{"compound": "C16H28Mg3N2O24", "space_group": "No. 2", "method": "r2SCAN+rVV10", "hole mass (at 4° from c) [m_e]": 9.2}
{"compound": "RhInCa2O6", "space_group": "No. 14", "method": "r2SCAN", "hole mass (at 26° from [101]) [m_e]": 3.0, "hole mass (along b) [m_e]": 4.1, "hole mass (at 9° from [10−1]) [m_e]": 10}
{"compound": "InCsPo2", "space_group": "No. 140", "method": "r2SCAN+rVV10", "hole mass (in the ab plane) [m_e]": 0.84, "hole mass (along c) [m_e]": 0.90}
{"compound": "YPTeS3", "space_group": "P-1", "method": "r2SCAN+rVV10", "hole mass (at 7° from [01−1]) [m_e]": 1.9, "hole mass (at 25° from the normal to the bc plane) [m_e]": 2.5, "hole mass (at 6° from [111]) [m_e]": 3.7}
{"compound": "Tl3WF6", "space_group": "C2/m", "method": "r2SCAN+U", "hole mass (at 20° from the normal to the ab plane) [m_e]": 2.8, "hole mass (along b) [m_e]": 8.9, "hole mass (at 20° from a) [m_e]": 9.0}
{"compound": "SnCu2Te2", "space_group": "No. 15", "method": "r2SCAN+rVV10", "hole mass (at 8° from c) [m_e]": 0.048, "hole mass (at 8° from the normal to the bc plane) [m_e]": 0.31, "hole mass (along b) [m_e]": 0.73}
{"compound": "K3Bi2As3O12", "space_group": "No. 15", "method": "r2SCAN", "hole mass (at 18° from the normal to the bc plane) [m_e]": 2.6, "hole mass (at 18° from c) [m_e]": 6.6}
{"compound": "scandium chromite", "space_group": "No. 62", "method": "r2SCAN+U", "hole mass (along b) [m_e]": 4.2, "hole mass (along a) [m_e]": 5.1, "hole mass (along c) [m_e]": 7.2}
{"compound": "KSi2N3", "space_group": "No. 36", "method": "r2SCAN", "hole mass (along a) [m_e]": 0.54, "hole mass (along b) [m_e]": 1.6, "hole mass (along c) [m_e]": 2.5}
{"compound": "C3H7MnNO7", "space_group": "P212121", "method": "r2SCAN+U+rVV10", "hole mass (along a) [m_e]": 35}
{"compound": "calcium selenogallate", "space_group": "No. 66", "method": "r2SCAN+rVV10", "hole mass (along b) [m_e]": 0.41, "hole mass (along c) [m_e]": 0.91, "hole mass (along a) [m_e]": 1.1}
{"compound": "Ag2ZnMnO4", "space_group": "P2/m", "method": "r2SCAN+U", "hole mass (along b) [m_e]": 0.55, "hole mass (at 7° from c) [m_e]": 1.5, "hole mass (at 7° from the normal to the bc plane) [m_e]": 11}
{"compound": "NpTl2LiSe4", "space_group": "No. 10", "method": "r2SCAN+rVV10", "hole mass (at 2° from the normal to the ab plane) [m_e]": 1.6, "hole mass (along b) [m_e]": 2.1, "hole mass (at 2° from a) [m_e]": 8.3}
{"compound": "TiCdRb2S4", "space_group": "No. 59", "method": "r2SCAN+rVV10", "hole mass (along b) [m_e]": 0.98, "hole mass (along c) [m_e]": 2.4, "hole mass (along a) [m_e]": 2.8}
{"compound": "Cs2PdPt3O6", "space_group": "R-3m", "method": "r2SCAN", "hole mass (in the ab plane) [m_e]": 1.4, "hole mass (along c) [m_e]": 30}
{"compound": "LiNb6Cl19", "space_group": "Pmma", "method": "r2SCAN+rVV10", "hole mass (along a) [m_e]": 3.0, "hole mass (along c) [m_e]": 5.2, "hole mass (along b) [m_e]": 17}
{"compound": "MoPbKF6", "space_group": "No. 163", "method": "r2SCAN+U", "hole mass (in the ab plane) [m_e]": 27}
{"compound": "GaLaBaO4", "space_group": "No. 11", "method": "r2SCAN", "hole mass (along b) [m_e]": 0.83, "hole mass (at 9° from the normal to the bc plane) [m_e]": 11, "hole mass (at 9° from c) [m_e]": 48}
{"compound": "NaReF8", "space_group": "P4/nmm", "method": "r2SCAN", "hole mass (in the ab plane) [m_e]": 5.2}
{"compound": "NaCaAlSi2O7", "space_group": "P21", "method": "r2SCAN", "hole mass (along a) [m_e]": 3.1, "hole mass (along b) [m_e]": 8.0, "hole mass (along c) [m_e]": 12}
{"compound": "CdBaSb", "space_group": "No. 12", "method": "r2SCAN+rVV10", "hole mass (at 19° from [10−1]) [m_e]": 0.41, "hole mass (along b) [m_e]": 0.73, "hole mass (at 7° from [101]) [m_e]": 1.8}
{"compound": "BeGeN2", "space_group": "Pna21", "method": "r2SCAN", "hole mass (along b) [m_e]": 0.80, "hole mass (along a) [m_e]": 1.8, "hole mass (along c) [m_e]": 1.9}
{"compound": "Ba2ZnAsP", "space_group": "Pmmn", "method": "r2SCAN+rVV10", "hole mass (along a) [m_e]": 0.14, "hole mass (along b) [m_e]": 1.4, "hole mass (along c) [m_e]": 5.8}
{"compound": "Am3Mn2Sb3O14", "space_group": "No. 166", "method": "r2SCAN+U", "hole mass (in the ab plane) [m_e]": 2.9, "hole mass (along c) [m_e]": 45}